DFT results

Within r²SCAN with HSE06 band edges, W on Ge's site in rutile GeO2 (space group P42/mnm) (in the growth that favours it most, with chemical potentials relative to the elements of -1.15 eV for W and 0 eV for Ge) (remark: not checked against measurements) is found to have a formation energy (charge +2, Fermi level at VBM) of -3.47 eV, a formation energy (charge +1, Fermi level at VBM) of -1.85 eV and a midgap formation energy of 0.03 eV. Within PBEsol (partly with r²SCAN force constants) + T-matrix and Boltzmann transport, substitutional nitrogen on the oxygen site in wurtzite zinc oxide (RTA at 300 K, q = +1, S = 2/2, n_def = 1×10²⁰ cm⁻³, without phonon–carrier scattering) (remark: the same calculation in r2SCAN missed its lab check on dopants that give free carriers; the defect's scattering is probably a little low; leaves out scattering by the defect's spin or reorientation; from a small supercell, whose images affect the defect strongly; sensitive to a small gap between the defect's levels) is found to have a phonon frequency at 50% cumulative lattice thermal conductivity of 1.9 THz and a MFP at the 50% point of the phonon thermal conductivity accumulation function of 100 nm.